Computed values

Task: estimate the r2SCAN ΔSCF on r2SCAN+rVV10 geometries result for a surface O atom (bonded to Si, and to Si of the adsorbate; 0.1 Å above the adsorbate-free surface's top heavy atom) beside the adsorbed product of the step O-SiH(NMe2)2* + H2O → O-SiH(NMe2)(OH)* + HNMe2 (earlier: SiH(NMe2)3 binds at O-H and loses NMe2 as HNMe2) on SiO$_{2}$(101) (α-cristobalite, single SiOH: 4.9 nm⁻²) (surface coverage 0.61 nm⁻²) (remark: its lab check passed, but had no case like this; the product may have lower forms).
Answer: E$_{B}$(O 1s) (adsorbate-free surface E$_{vac}$ = 0, calibrated to one experimental line) 537.82 eV, oxygen 1s core-electron binding energy shift (ΔCEBE) from the same level in the substrate -0.15 eV, O 1s core-level shift excluding final-state screening, relative to the same line of the substrate -0.20 eV and ΔBE_final(O 1s) vs. substrate peak 0.05 eV